First-principles data

DFT-r2SCAN gives CrIrPt2 in P4mm a net magnetic moment μ of 0.0 Bohr magnetons per atom.
DFT-r2SCAN gives CsCo2P2 in I4/mmm a worst-axis ρ0λ of 237 ×10⁻¹⁶ Ω m².
DFT-r2SCAN predicts that Ag3F in Pmm2 has a C_abs/V of a small sphere in water (400–700 nm) of 46 μm²/μm³ and a C_abs/V of a small sphere in water (700–1350 nm) of 1.9 μm²/μm³.
DFT-r2SCAN gives Ca2RhGe2 in P4/mbm a number of 4d electrons per rhodium atom in filled states of 8.5, an occupied Rh 4d band center relative to the Fermi level of -1.92 eV, a number of 4s electrons per germanium atom in filled states of 1.5, an occupied Ge 4s band center relative to the Fermi level of -8.30 eV, a number of 4p electrons per germanium atom in filled states of 3.4 and an occupied Ge 4p band center relative to the Fermi level of -2.19 eV.
DFT-r2SCAN gives TiV2Ga3 in Cmmm a stiffness matrix element C11 of 170 GPa, a stiffness matrix element C12 of 91.5 GPa, a stiffness matrix element C13 of 82.9 GPa, a stiffness matrix element C22 of 177 GPa, a stiffness matrix element C23 of 93.2 GPa and a stiffness matrix element C33 of 217 GPa.
DFT-HSE06 predicts that CaBe2N2 in I4/mcm has a calculated bandgap of 3.7 eV.
DFT-r2SCAN predicts that Ti5In2Sb in I4/mmm has a shear modulus of 66.6 GPa, a Young's modulus of 168 GPa, a Poisson's ratio (μ) of 0.26, a calculated density of 6.70 g/cc, a hydrostatic bulk modulus of 117 GPa and a universal elastic anisotropy index of 0.96.
DFT-r2SCAN gives Fe2AlSi in P4/mmm a free-carrier plasma energy without interband screening of 5.17 eV, a minimum Drude plasma frequency over polarization directions of 4.80 eV, an opaque-surface solar absorptance α_sol of 50 %, a visible light transmittance of a 10 nm film of 26 % and a mean imaginary dielectric constant ε₂ due to interband transitions at wavelengths of 800 to 2500 nm of 7.5.
DFT-r2SCAN gives Fr2S2O6 in P63mc a number of 3p electrons per sulfur atom in filled states of 1.8, a sulfur 3p band centre (filled states only, valence band top at zero) of -6.25 eV, a number of 2p electrons per oxygen atom in filled states of 4.9 and an oxygen 2p band centre (filled states only, valence band top at zero) of -2.63 eV.
DFT-HSE06 gives RbLi3Np2S6 in C2/m a calculated bandgap of 2.1 eV.
DFT-r2SCAN predicts that Sc4GeAsTe2 in P2/m has a stiffness matrix element C44 of 58.6 GPa, a stiffness matrix element C55 of 58.4 GPa, a stiffness matrix element C66 of 51.0 GPa, a stiffness matrix element C15 of -14.8 GPa, a stiffness matrix element C25 of 14.8 GPa and a stiffness matrix element C35 of -0.2 GPa.
r2SCAN+rVV10 gives Cs2LiNpBr6 in Fm-3m a magnetisation μ0M of 0.14 T.
DFT-r2SCAN gives La3GaSi3 in Imm2 a stiffness matrix element C11 of 141 GPa, a stiffness matrix element C12 of 55.0 GPa, a stiffness matrix element C13 of 33.2 GPa, a stiffness matrix element C22 of 114 GPa, a stiffness matrix element C23 of 44.4 GPa and a stiffness matrix element C33 of 153 GPa.
DFT-r2SCAN predicts that Na2Cu2TeO6 in C2/m has an electron effective mass for density of states calculations of 20 m₀, an effective density of states for electrons at T = 300 K of 2.3e+21 cm⁻³, a separation between the lowest conduction band and the next one of the same spin of 0.05 eV, a hole effective mass mh* of 5.6 m₀, a hole DOS mass mdh of 13 m₀ and an effective density of states in the valence band at 300 K of 1.2e+21 cm⁻³.
r2SCAN+U+rVV10 predicts that Cs3RbV2Br9 in C2/m has a number of 5p electrons per cesium atom in filled states of 6.0, a cesium 5p band centre (filled states only, valence band top at zero) of -7.77 eV, a number of 4p electrons per rubidium atom in filled states of 6.0, a rubidium 4p band centre (filled states only, valence band top at zero) of -10.34 eV, a number of 3d electrons per vanadium atom in filled states of 3.5 and a vanadium 3d band centre (filled states only, valence band top at zero) of -1.70 eV.
DFT-r2SCAN gives Rb2Rh3S4 in Fmmm a stiffness matrix element C44 of 5.8 GPa, a stiffness matrix element C55 of 9.9 GPa and a stiffness matrix element C66 of 24.7 GPa.
DFT-r2SCAN gives Ta4BTe5 in C2/m a stiffness matrix element C46 of -4.4 GPa.
r2SCAN+U predicts that BaW16O42(P2O7)2 in C2/m has a Ba 5d contribution to N(EF) in states per eV per Ba atom of 0.002, a W 5d contribution to N(EF) in states per eV per W atom of 0.42, a P 3p contribution to N(EF) in states per eV per P atom of 0.003 and an O 2p contribution to N(EF) in states per eV per O atom of 0.024.
DFT-r2SCAN gives Cu6AuZn2 in C2/m a Cu 3d contribution to N(EF) in states per eV per Cu atom of 0.084, an Au 5d contribution to N(EF) in states per eV per Au atom of 0.072 and a Zn 3d contribution to N(EF) in states per eV per Zn atom of 0.007.
DFT-r2SCAN predicts that Ba2Ag2Au15 in R-3m has a mean Bader basin volume V_Bader of Ba of 24.4 Å3, a mean Bader basin volume V_Bader of Ag of 17.8 Å3 and a mean Bader basin volume V_Bader of Au of 20.3 Å3.
DFT-r2SCAN predicts that Sc6IrIn5 in Immm has an incompressibility of 78 GPa.
DFT-r2SCAN gives ScAu8Ga2 in C2/m a scandium electric field gradient (Vzz) of -0.52 ×10²¹ V/m², an EFG asymmetry parameter η at the Sc site of 0.26, a magnitude of CQ(Sc) of 2.74 MHz, a highest NQR transition frequency for Sc of 0.584 MHz, a gallium electric field gradient (Vzz) of 5.45 ×10²¹ V/m² and an EFG asymmetry parameter η at the Ga site of 0.57.
DFT-r2SCAN predicts that ZnMnZrS4 in Imma has a NN Zn–S separation of 2.31 Å, a NN Mn–S separation of 2.53 Å and a NN Zr–S separation of 2.56 Å.
DFT-r2SCAN predicts that MnCo2Zn in Imm2 has a free-carrier plasma energy without interband screening of 5.61 eV, a minimum Drude plasma frequency over polarization directions of 5.39 eV, a lowest plasmon frequency of 15.16 eV, a −Re(ε)/Im(ε) at a wavelength of 633 nm of 0.05, an opaque-surface solar absorptance α_sol of 42 % and a visible light transmittance of a 10 nm film of 30 %.